{"formula": "amorphous oxide of In and Ga in the atomic ratio 1:5", "case": "In atom (with a share of the trapped electrons; neighbours O at 2.13, 2.14, 2.15, 2.24 and 2.49 Å; nearest metal Ga at 2.92 Å; 2.0 Å from the defect) at an O vacancy (charge 0; the missing O was bonded to 2 In and 2 Ga; nearest metals In at 2.0 Å, In at 2.0 Å, Ga at 2.1 Å, Ga at 2.5 Å and Ga at 3.1 Å)", "xc": "LAK ΔSCF on r2SCAN geometries", "remark": "not checked against measurements; a learned potential made the glass", "XPS chemical shift ΔE_b of the In 3d level relative to its mean in the defect-free film [eV]": -0.71}
{"formula": "bare Pt(111)", "case": "reaction MoO2Cl2 → MoO2Cl* + Cl* at a full inhibitor layer of 3-hexyne (bound by hexyne → C6H9* + ½ H2; 3.0 per nm²), less one molecule per cell,, 1.67 nm² cell", "xc": "rev-vdW-DF2//r2SCAN+rVV10", "remark": "not checked against measurements; from a constrained structure, not a true saddle", "E_TS relative to the separated reactants [eV]": -0.93, "E_TS − E_IS, with the adsorbed state as initial state (IS) [eV]": 0.19, "ΔE‡ shift of the TS level by the inhibitor (inhibited − uninhibited, best site on each) [eV]": 0.16}